a single V adatom on Au(111) by r2SCAN+rVV10 → shortest interatomic distance to Au at the top of the lowest hopping barrier 2.55 Å, Δz from the clean surface's topmost atom, at the saddle point of the hop with the lowest activation energy 1.87 Å, QTAIM (Bader) charge at the saddle point of the lowest-barrier hop 1.01 e, absolute Hirshfeld spin moment of the adatom at the saddle point of the easiest hop 3.13 μB